When Sc₂C₃N₆ (R3̄c, #167) (2.5 GPa) is calculated with M06-HF, the computed min. direct gap is 10.79 eV.
We ran AM05 on Mg₃Zn₃Se₅Te (P3m1, #156) and found that its computed min. direct gap is 0.874 eV.